Computed values

HSE06 (relaxed in HSE06) run on molecular O2 interstitial defect in a-InGaZnO4 cooled at a rate of 3 K ps⁻¹, averaged over sites bordering voids (remark: a learned potential made the glass; not checked against measurements, and a related check on crystals missed) finished: charge-state transition level (0/2-) under the CBM = 0.57 eV, charge-state transition level (0/-) under the CBM = 0.68 eV, charge-state transition level (-/2-) under the CBM = 0.46 eV